Calculated properties

compound & space group & system & method & energy in PBEsol above the mixture of its competing phases [meV per atom] \\
\hline
Mn2TiSi4O12 & P-1 & compare: mixture & PBEsol against the same mixture relaxed again & 46 \\
monoclinic W$_{4}$Mo$_{4}$Re$_{3}$Si$_{22}$ & #12 & compare: mixture & PBEsol against the same mixture relaxed again & 22 \\
Th7Co4Ge2Si7 & Pm & compare: mixture & PBEsol against the same mixture relaxed again & 29 \\
monoclinic TlZr$_{2}$S$_{4}$ & #11 & compare: mixture & PBEsol against the same mixture relaxed again & -11 \\
monoclinic Sr$_{3}$Y$_{8}$CuF$_{32}$ & #8 & compare: mixture & PBEsol against the same mixture relaxed again & 45 \\
orthorhombic CsZr$_{14}$S$_{12}$ & #65 & compare: mixture & PBEsol against the same mixture relaxed again & 78 \\
CoMn3MoN5 & P63mc & compare: mixture & PBEsol against the same mixture relaxed again & -6 \\
chalcopyrite AuInTe$_{2}$ & - & compare: mixture & PBEsol against the same mixture relaxed again & 12 \\
hexagonal TiW$_{4}$C$_{5}$ & #194 & compare: mixture & PBEsol against the same mixture relaxed again & -5 \\
orthorhombic Lu$_{2}$Hf$_{3}$ & #63 & compare: mixture & PBEsol against the same mixture relaxed again & 26 \\
orthorhombic tin(II) sulfate & #62 & compare: mixture & PBEsol against the same mixture relaxed again & -2 \\
tetragonal SrCu$_{2}$O$_{2}$ & #141 & compare: mixture & PBEsol against the same mixture relaxed again & 25 \\
Cu3Au-type MgPt$_{3}$ & - & compare: mixture & PBEsol against the same mixture & -45 \\
monoclinic K$_{4}$Hf$_{3}$Ti$_{9}$N$_{16}$ & #6 & compare: mixture & PBEsol against the same mixture relaxed again & 35 \\
orthorhombic Ba$_{3}$Cu$_{4}$Si$_{2}$ & #65 & compare: mixture & PBEsol against the same mixture relaxed again & 123 \\
Co2HfGe & Fm-3m & compare: mixture & PBEsol against the same mixture relaxed again & 74 \\
monoclinic TmTi$_{31}$C$_{32}$ & #12 & compare: mixture & PBEsol against the same mixture relaxed again & 24 \\
cubic Ca$_{3}$ZnO$_{4}$ & #217 & compare: mixture & PBEsol against the same mixture relaxed again & 67 \\
full-Heusler Co$_{2}$HfSi & - & compare: mixture & PBEsol against the same mixture relaxed again & 163 \\
trigonal NiTe$_{3}$ & #164 & compare: mixture & PBEsol against the same mixture relaxed again & 59 \\
tetragonal Sc$_{4}$Ti$_{15}$WN$_{20}$ & #83 & compare: mixture & PBEsol against the same mixture relaxed again & 33 \\
monoclinic Si$_{17}$O$_{6}$N$_{14}$ & #4 & compare: mixture & PBEsol against the same mixture relaxed again & 29 \\
monoclinic MgGeV$_{2}$O$_{8}$ & #12 & compare: mixture & PBEsol against the same mixture relaxed again & 18 \\
orthorhombic CuMg$_{4}$O$_{5}$ & #58 & compare: mixture & PBEsol against the same mixture relaxed again & 43 \\
monoclinic CaHf$_{7}$S$_{12}$ & #12 & compare: mixture & PBEsol against the same mixture relaxed again & 23 \\
rhombohedral Hf$_{3}$Hg$_{2}$N$_{2}$ & #166 & compare: mixture & PBEsol against the same mixture relaxed again & 33 \\
CaTi2Nb4N10 & Cm & compare: mixture & PBEsol against the same mixture relaxed again & 87 \\
rhombohedral LuScO$_{2}$ & #166 & compare: mixture & PBEsol against the same mixture relaxed again & 56 \\
Cs2Ba4CuZn4Ge4Si25 & I-4 & compare: mixture & PBEsol against the same mixture relaxed again & 9 \\
orthorhombic Zr$_{36}$Ni$_{11}$N$_{12}$Po & #25 & compare: mixture & PBEsol against the same mixture relaxed again & 23 \\
monoclinic La$_{6}$AgSb$_{5}$ & #12 & compare: mixture & PBEsol against the same mixture relaxed again & 54 \\
monoclinic Ba$_{10}$Au$_{3}$I$_{17}$ & #11 & compare: mixture & PBEsol against the same mixture relaxed again & 38 \\